CoCu₂Sr₂O₂S₂ [#139] by r2SCAN meta-GGA (remark: In frozen waves, with the same functional and other k-points, the mode nearest to the one at 323 cm⁻¹ lies at 338, so that frequency is doubtful) -> pressure derivative of the highest mode frequency 9.2 cm-1/GPa, Grüneisen parameter of the highest-frequency mode 1.42, lowest Grüneisen parameter among modes from 50 cm-1 upward 0.69, elastic bulk modulus 86 GPa
GaAg₂BS₄ [#82], at 300 K by r2SCAN meta-GGA -> median mean free path (MFP) of heat-conducting phonons 6.9 nm, median group velocity v_g of the heat carriers 1.5 km s⁻¹, κ-weighted median phonon relaxation time 5.2 ps
Mn2HfTe4 [C2/m] by r²SCAN+rVV10 -> √⟨u²⟩ per Cartesian component for Mn at 0 K 0.054 angstrom, √⟨u²⟩ per Cartesian component for Hf at 0 K 0.035 angstrom, √⟨u²⟩ per Cartesian component for Te at 0 K 0.039 angstrom
ThGeO4 [I41/amd] by r2SCAN meta-GGA (remark: without LO-TO splitting) -> highest optical phonon frequency at Γ 827 cm^-1
Ga₂Sr₃Sb₄ [#15] by r²SCAN+rVV10 -> average Sr vibrational frequency ω_av 98 cm^-1, average Ga vibrational frequency ω_av 145 cm^-1, average Sb vibrational frequency ω_av 106 cm^-1
mozartite CaMnSiO₅H by r²SCAN+U and HSE06 (remark: signs depend on the cell's orientation) -> piezo constant e14 0.06 C/m2, piezo constant e25 -0.02 C/m2, piezo constant e36 0.09 C/m2
Cr₂In₂MnS₆ [#12], at 300 K by r2SCAN meta-GGA (remark: metallic, and in good metals electrons carry most of the heat; the lattice part leaves out scattering by electrons, so may be too high) -> a-axis κ_ph within one 100 nm crystallite 1.8 W/mK, grain-interior phonon thermal conductivity parallel to b at 100 nm grain size 1.5 W/mK, κ_L along c in a single 100 nm grain 1.5 W/mK
AuAg₅F₄ [#8] by r2SCAN meta-GGA (remark: signs depend on the cell's orientation) -> piezo constant e31 -0.08 C/m2, piezo constant e32 -0.01 C/m2, piezo constant e33 0.03 C/m2, piezo constant e35 -0.08 C/m2
C₈H₁₀Br₂MnN₄O₂ [#15] by r²SCAN+rVV10 -> average on-site harmonic force constant for manganese 109 N/m, average on-site harmonic force constant for carbon 823 N/m, average on-site harmonic force constant for oxygen 549 N/m, average on-site harmonic force constant for nitrogen 634 N/m, average on-site harmonic force constant for hydrogen 248 N/m, average on-site harmonic force constant for bromine 45 N/m
AlCdCuS₃ [#8] by r2SCAN meta-GGA -> maximum longitudinal piezoelectric coefficient e_33* 0.39 C/m2, largest longitudinal piezoelectric charge coefficient 5.0 pC/N, highest piezoelectric d constant for shear deformation 7.7 pC/N, hydrostatic charge coefficient d_h (absolute value) 0.6 pC/N, maximum longitudinal piezoelectric voltage coefficient 63.8 mV m/N, max. thickness-mode k² 1.5 %
W3MoSe8 [P-6m2], at 600 K by r²SCAN+rVV10 -> lattice thermal conductivity κ_L in the a direction 27 W/mK, lattice thermal conductivity along the b axis 27 W/mK, lattice thermal conductivity along the c axis 0.64 W/mK
AlZn [#166] by r2SCAN meta-GGA -> bulk resistivity at room temperature 4.2 μΩ·cm